transition-state theory on rev-vdW-DF2//r²SCAN+rVV10 predicts that the reaction O-H* + Ru(tmm)(CO)3 → O-Ru(CO)3(tmm·H)* (Ru(tmm)(CO)3 = tricarbonyl(trimethylenemethane)ruthenium) at a full inhibitor layer of acetic acid (bound by AcOH + OH* → C2H3O2* + H2O; 3.4 per nm²) on amorphous WO₃ with an OH density of 4.1 nm⁻², as a model of native W oxide (lateral cell area 1.46 nm², under 10 Pa of gas) (remark: not checked against measurements; an unconfirmed saddle; one patch of a glass that a learned potential made; the product can fall back, so it assumes a further step that takes 1 s; with estimated vibrations) has a lg(r_net / s⁻¹) per site, competing pathways excluded, T = 150 °C of -22.4, a lg(r_net / s⁻¹) per site, competing pathways excluded, T = 250 °C of -20.8 and a lg(r_net / s⁻¹) per site, competing pathways excluded, T = 350 °C of -19.7.
r²SCAN+rVV10 predicts that polar orthorhombic (Pca21) ZrO2 ((001) film at -1% biaxial strain, uniform polarization reversal with the polar and spacer layers swapping roles) has a mean anion shift relative to the cation sublattice of 0.594 Å and a path-averaged Z* per anion of -2.01 e.
PBEsol ΔSCF on r²SCAN+rVV10 geometries gives a Cl atom (bonded to Zr, and to 2 Hf of the surface) of intact adsorbed ZrCl4 on hydroxyl-covered monoclinic HfO₂(1̄11) with OH densities of 2.3 nm⁻² (terminal) and 2.3 nm⁻² (bridging) (adsorption density 0.76 nm⁻²) (remark: its lab check passed, but had no case like this; at best metastable, as a reacted form is lower; a bond of the surface opens) a Cl 2p3/2 binding energy (referenced to the vacuum level of the adsorbate-free surface, calibrated to one measured line) of 203.57 eV.
r²SCAN+rVV10//rev-vdW-DF2 predicts that the reaction TiCpCl3* → Ti(cyclo[CCHCHCHCH])Cl3* + H* on Al-terminated γ-TiAl(110) (remark: this method puts whole depositions too far uphill; the energy of spin polarization is rev-vdW-DF2's; the slab's lower magnetic state isn't used) has a Δ_rE for separately adsorbed species of -0.94 eV.